{"formula": "Nb3AuC2", "sg": "P63/mmc", "xc": "r²SCAN", "interband ε2 (3 eV)": 14, "interband ε2 (5 eV)": 11}
{"formula": "Hf2Ni2Sn", "sg": "P42/mnm", "xc": "r²SCAN", "states at the Fermi level per eV per atom of its element (Hf 5d)": 0.57, "states at the Fermi level per eV per atom of its element (Ni 3d)": 0.27, "states at the Fermi level per eV per atom of its element (Sn 5s)": 0.015, "states at the Fermi level per eV per atom of its element (Sn 5p)": 0.17}
{"formula": "In2Se5", "sg": "No. 15", "xc": "r2SCAN+rVV10", "mean Bader basin volume (In) [Å³]": 19.7, "mean Bader basin volume (Se) [Å³]": 30.9}
{"formula": "Ba2MnSbSe5", "sg": "No. 36", "xc": "r2SCAN+rVV10", "formation energy [eV/atom]": -1.35}
{"formula": "CsUBr6", "sg": "R-3m", "xc": "r2SCAN+U", "sizes of spin moments (with spin-orbit coupling, U) [μB]": 1.13}
{"formula": "AsCsEuS3", "sg": "No. 14", "xc": "r2SCAN+rVV10", "gap slope with pressure [meV/GPa]": -39.8, "computed gap slope with log volume [eV]": 1.02, "computed least direct gap slope with log volume [eV]": 0.75, "log moment slope with log volume": 0.01, "hydrostatic bulk modulus [GPa]": 25.6}
{"formula": "Al3Ge", "sg": "No. 221", "xc": "r²SCAN", "states at the Fermi level per eV per atom of its element (Al 3p)": 0.23, "states at the Fermi level per eV per atom of its element (Ge 4s)": 0.099, "states at the Fermi level per eV per atom of its element (Ge 4p)": 0.21}
{"formula": "Ba3CeSe7", "sg": "No. 44", "xc": "r2SCAN+rVV10 shifted to the HSE06 gap", "refractive index at long wavelengths": 2.58, "electronic permittivity": 6.68, "refractive index at 589 nm": 3.42, "birefringence at long wavelengths": 0.127, "birefringence at 589 nm": 0.668, "onset of direct absorption at 1 per μm [eV]": 1.85}
{"formula": "La4IrCu", "sg": "P21/m", "xc": "r²SCAN", "colour CIELAB (L*)": 81, "colour CIELAB (a*)": 0.00, "colour CIELAB (b*)": 13, "colour CIELAB (C*)": 13}
{"formula": "CoHf2RhSb2", "sg": "No. 6", "xc": "r²SCAN", "r2SCAN gap without the coupling [eV]": 0.95}
{"formula": "CsF7Rb2Si", "sg": "No. 127", "xc": "r²SCAN", "mean Bader charge (Cs) [e]": 0.93, "mean Bader charge (Rb) [e]": 0.92, "mean Bader charge (Si) [e]": 3.41, "mean Bader charge (F) [e]": -0.88}
{"formula": "Zr2TlC", "sg": "P63/mmc", "xc": "r²SCAN", "interband ε2 (3 eV)": 11, "interband ε2 (5 eV)": 9.9}
{"formula": "Ca2NNiPd", "sg": "No. 123", "xc": "r²SCAN", "width of hyperbolic range [eV]": 0.78, "mean interband ε2 from 800 to 2500 nm": 13}
{"formula": "PrPdAl", "sg": "P-62m", "xc": "r²SCAN", "absorption of a small sphere in water (400 to 700 nm) [μm²/μm³]": 17, "absorption of a small sphere in water (700 to 1350 nm) [μm²/μm³]": 6.3}
{"formula": "LiPrPtSn", "sg": "No. 216", "xc": "r²SCAN", "volume [Å³/atom]": 20.4}
{"formula": "C9H4Cl6O4", "sg": "P21", "xc": "r2SCAN+rVV10", "mean Bader charge (C) [e]": 0.49, "mean Bader charge (H) [e]": 0.39, "mean Bader charge (O) [e]": -1.23, "mean Bader charge (Cl) [e]": -0.17}
{"formula": "MnO8P2W", "sg": "No. 11", "xc": "r2SCAN+U", "sizes of spin moments (with spin-orbit coupling, Mn) [μB]": 4.14, "sizes of spin moments (with spin-orbit coupling, W) [μB]": 0.94}
{"formula": "InNa2O4Y", "sg": "No. 10", "xc": "r2SCAN shifted to the HSE06 gap", "refractive index at long wavelengths": 1.84, "electronic permittivity": 3.37, "refractive index at 589 nm": 1.87, "birefringence at long wavelengths": 0.085, "birefringence at 589 nm": 0.091, "Abbe number": 33}
{"formula": "CuAgAu4", "sg": "C2/m", "xc": "r²SCAN", "field gradient Vzz (Cu) [×10²¹ V/m²]": 0.80, "field gradient's asymmetry (Cu)": 0.98, "quadrupole coupling size (Cu) [MHz]": 4.24, "highest NQR line (Cu) [MHz]": 2.44, "field gradient Vzz (Ag) [×10²¹ V/m²]": -2.38, "field gradient's asymmetry (Ag)": 0.96}
{"formula": "Sc2MgInC", "sg": "P4/mmm", "xc": "r²SCAN", "electrons per atom (filled shells, Sc 3d)": 1.8, "band centre from the Fermi level (filled shells, Sc 3d) [eV]": -1.88, "electrons per atom (filled shells, In 5s)": 1.4, "band centre from the Fermi level (filled shells, In 5s) [eV]": -5.67, "electrons per atom (filled shells, In 5p)": 2.9, "band centre from the Fermi level (filled shells, In 5p) [eV]": -1.62}
{"formula": "Ta3VW6", "sg": "No. 11", "xc": "r²SCAN", "mean Bader charge (Ta) [e]": 0.70, "mean Bader charge (V) [e]": 0.81, "mean Bader charge (W) [e]": -0.49}
{"formula": "Fe2Co3", "sg": "I4/mmm", "xc": "r²SCAN", "mean Bader charge (Fe) [e]": 0.26, "mean Bader charge (Co) [e]": -0.18}
{"formula": "AlCa4", "sg": "No. 72", "xc": "r²SCAN", "nearest neighbours (Ca–Al) [Å]": 3.20}
{"formula": "GeMg2Ni3", "sg": "No. 166", "xc": "r²SCAN", "shear modulus [GPa]": 74.1, "Young's modulus [GPa]": 187, "Poisson ratio": 0.26, "density [g/cm³]": 6.12, "hydrostatic bulk modulus [GPa]": 131, "universal anisotropy index": 0.24}
{"formula": "Co3Fe5", "sg": "No. 229", "xc": "r²SCAN", "interband ε2 (0.5 eV)": 22, "interband ε2 (0.75 eV)": 35, "interband ε2 (1 eV)": 35, "interband ε2 (1.25 eV)": 21, "interband ε2 (1.5 eV)": 22, "interband ε2 (2 eV)": 18}
{"formula": "C2GaGeMn4", "sg": "No. 187", "xc": "r²SCAN", "mean Bader basin volume (Mn) [Å³]": 9.5, "mean Bader basin volume (Ga) [Å³]": 16.7, "mean Bader basin volume (Ge) [Å³]": 16.5, "mean Bader basin volume (C) [Å³]": 9.5}
{"formula": "C14H7N4O12Rb", "sg": "No. 2", "xc": "r2SCAN+rVV10", "shear modulus [GPa]": 5.5, "Young's modulus [GPa]": 14.5, "Poisson ratio": 0.33, "density [g/cm³]": 2.00, "hydrostatic bulk modulus [GPa]": 13.7, "universal anisotropy index": 1.2}
{"formula": "CaLaPdGe2", "sg": "C2/m", "xc": "r²SCAN", "formation energy [eV/atom]": -0.86}
{"formula": "ZrGeF6", "sg": "Fm-3m", "xc": "r²SCAN", "energy above hull [meV/atom]": 119, "cohesive energy [eV/atom]": 5.08, "density [g/cm³]": 3.00}
{"formula": "Ga2Ge2La3", "sg": "No. 12", "xc": "r²SCAN", "quadrupole coupling size (Ge) [MHz]": 16.3, "highest NQR line (Ge) [MHz]": 2.48}
{"formula": "FeMnNiS3", "sg": "No. 11", "xc": "r2SCAN+rVV10", "elastic constant (C46) [GPa]": 16.3}
{"formula": "Sc3ZnC2", "sg": "P63/mmc", "xc": "r²SCAN", "site moments (Zn) [μB]": 0.07}